Calculated properties

hybrid DFT (HSE06) gives the H-decorated Si dangling-bond defect (two Si-Si back bonds, one Si-O back bond) close to the Si(001)-HfSiO4 interface (0.6 Å into the Si from interface 2, the lower (001) face of Si against HfSiO4) (remark: one site in one model; shallow levels aren't counted; a lower structure may be missing) a stable charge q for EV ≤ EF ≤ EC of Si of 0.00 e. hybrid DFT (HSE06) predicts that a V_Si-4H complex near the Si4O5N2/Si(001) interface (3.4 Å into the Si from interface 1) (remark: one site in one model; shallow levels aren't counted) has a stable charge q for EV ≤ EF ≤ EC of Si of 0.00 e. DFT (r2SCAN) gives interstitial O near the SiO2/Si(001) interface with 1.5% in-plane biaxial tension (0.5 Å into the Si from interface 1, bonded to 2 Si at charge 0) (remark: one site in one model; shallow levels aren't counted; includes a wider rearrangement of the stack; the defect moves or rebonds away from this site) a stable charge q for EV ≤ EF ≤ EC of Si of 0.00 e.